Computed values

Ca2CdO3 (C2/m) was studied in revTPSS (remark: doubtful: it includes the strain energy of another functional's geometry), where its total-energy difference E − E(ordered Immm) equals 1.505 meV/atom.
Within PBEsol, Sn2GeSe3 (C2/m) (C2/m order) is found to have a total-energy difference E − E(ordered Immm) of -3.290 meV/atom.
MgSn2Se3 (C2/m) (ordered, space group C2/m) was studied in HSE06, where its total-energy difference E − E(ordered Immm) equals -0.973 meV/atom.
NaIn2Br3 (Immm) (ordered, space group Imm2) was studied in PBEsol, where its total-energy difference E − E(ordered Immm) equals 0.000 meV/atom.